Simulation summary

The reaction HfCp(NMe2)3 → C11H22HfN3* + H* (by C-H scission; HfCp(NMe2)3 = (cyclopentadienyl)tris(dimethylamido)hafnium) at a full inhibitor layer of trimethoxy(propyl)silane (bound by Si(nPr)(OMe)3 → SiC5H13O2* + CH2O* + ½ H2; 2.0 per nm²), less one molecule per cell, on bare tungsten(110) (1.48 nm² periodic slab model) was studied in r²SCAN+rVV10 (remark: the reference layer relaxed to a lower form), where its reacting C···H separation at the transition state equals 1.61 Å, its reacting H···W separation at the transition state equals 1.83 Å and its reacting C···W separation at the transition state equals 2.13 Å.